RhTaO4 (space group I41md) by r2SCAN meta-GGA => ΔEf -2.18 eV/atom